Simulation summary

formula  symmetry  method  remark  mixing energy relative to Sr and Ag in the Fm-3m structure [meV atom⁻¹]
AgSr  P4/mmm  PET-OMAD-S (machine-learned potential)  doubtful: the cell and its end members may not have kept one structure  -219.9